DFT results

## alpha-Ga4GeO8, substitutional tin impurity at the gallium site (6-fold site), substitution level 1/8
PET-OMAD-S (machine-learned potential) results
energy of substitution: 1.76 eV

## MgCdZnTe3 (P63mc), As substituting for Te (next to 1 Cd and 3 Mg), 1 in 18
PET-OMAD-S+D3(BJ) (machine-learned potential) results
energy of substitution: 1.35 eV

## β-InSe, substitutional arsenic impurity at the selenium site, substitution level 1/16
PBE+rVV10L results
remark: doubtful: it includes the strain energy of another functional's geometry
energy of substitution: 1.53 eV

## orthorhombic Al2NP (C222, No. 21), substitutional selenium impurity at the phosphorus site, 1 in every 8, with +0.8% equibiaxial strain parallel to (110) in the ordered crystal's frame
optB86b-vdW results
remark: doubtful: it includes the strain energy of another functional's geometry
energy of substitution: -0.45 eV

## orthorhombic GeSi3O8 (Cmmm, No. 65), substitutional boron impurity at the silicon site (site 2 of 2), substitution level 1/6
MACE-MPA-0 (machine-learned potential) results
energy of substitution: 3.84 eV

## InGa3Te2Se2 (P3m1), Hg substituting for Ga (next to 1 Ga and 3 Se), 1 in 12
PBE+D3 results
remark: doubtful: it includes the strain energy of another functional's geometry
energy of substitution: 0.35 eV

## trigonal HfSnS2Se2 (P3m1, No. 156), substitutional indium impurity at the tin site, substitution level 1/4
DFT (LDA) results
remark: doubtful: it includes the strain energy of another functional's geometry
energy of substitution: 0.19 eV

## tetragonal InBP2 (P-4m2, No. 115), substitutional zinc impurity at the boron site, substitution level 1/8
DFT-PBE results
energy of substitution: -1.45 eV

## trigonal S (P3121, No. 152), substitutional bismuth, substitution level 1/27
PET-OMat-S (machine-learned potential) results
energy of substitution: 0.37 eV

## GaAlAsSb (Pmm2), Pb substituting for Ga, 1 in 8
DFT-PBEsol results
remark: doubtful
energy of substitution: 1.09 eV

## tetragonal cobalt sulfide Co9S8 (I4/mmm, No. 139), substitutional iron impurity at the cobalt site (7-fold site), substitution level 1/18
PET-OMat-S (machine-learned potential) results
energy of substitution: 0.05 eV

## monoclinic Cd2Zn3Se3Te2 (Cm, No. 8), substitutional bismuth impurity at the selenium site (next to 4 Zn), substitution level 1/9
DFT-PBE results
remark: doubtful: it includes the strain energy of another functional's geometry
energy of substitution: 2.22 eV

## TiCuAl4 (I4/mmm), Zn substituting for Cu, 1 in 4
DFT-PBEsol results
energy of substitution: -0.16 eV

## rhombohedral potassium platinum sulfide KPt2S3 (R-3m, No. 166), substitutional phosphorus impurity at the sulfur site, substitution level 1/12
DFT (r2SCAN) results
energy of substitution: 0.99 eV

## rhombohedral Zr3CN (R3c, No. 161), substitutional sulfur impurity at the nitrogen site, substitution level 1/6
DFT-PBEsol results
energy of substitution: 0.81 eV

## orthorhombic zirconium tungsten titanium silicide ZrW2TiSi4 (Pmm2, No. 25), substitutional antimony impurity at the silicon site (next to 6 Si, 1 Ti, 3 W and 2 Zr), substitution level 1/16
DFT (LDA) results
energy of substitution: 0.98 eV